DFT results

tetragonal Hf5Ru4Cu (P4/mmm) / r2SCAN meta-GGA / shear modulus 93.5 GPa / Young's modulus 241 GPa / Poisson ratio 0.29 / density 13.4 g/cm³ / hydrostatic bulk modulus 189 GPa / universal anisotropy index 0.17
monoclinic AgMgPdF6 (C2/c) / r2SCAN meta-GGA / shear modulus 16.6 GPa / Young's modulus 45.0 GPa / Poisson ratio 0.35 / density 4.69 g/cm³ / hydrostatic bulk modulus 44.3 GPa / universal anisotropy index 1.1